First-principles data

Q: What does DD-PBE0 on HSE06 geometries give for a complex of the N interstitial and a substitutional Zr impurity at the Hf site in monoclinic hafnium dioxide (charge 0, spin 1/2, about C1 symmetry, nucleus: Hf with 7 O at 2.09 to 2.29 Å and 1 N at 2.18 Å, 2.18 Å from the atom with the most spin) (remark: this charge is never the stable one)?
A: The spin-up minus spin-down electron count in the atom's Voronoi cell is -0.002 electrons.